Computed values

Cu3Tl3In2Ga8 [P4/mmm], no spin; r²SCAN; V/N 20.6 Å3/atom
BiAuS2 [R-3m, No. 166]; r²SCAN+D4; V/N 28.1 Å3/atom
Sc2Nb3 [I4/mmm, No. 139]; GGA-PBE; V/N 20.3 Å3/atom
BaGa2Po4 [I422]; r²SCAN+rVV10; V/N 37.0 Å3/atom